DFT results

## HfCuGaAl (space group Pmmm, no. 47)
PBEsol results
Poisson's ratio νH in the Hill approximation: 0.250
longitudinal sound velocity vl (polycrystalline): 5.028 km/s
polycrystalline shear wave velocity: 2.902 km/s
θD from elastic constants: 384.9 K

## VWP2 (space group Pmc21)
PBEsol results
remark: without LO-TO splitting
highest phonon wavenumber at q = 0 (without LO–TO splitting): 433 cm⁻¹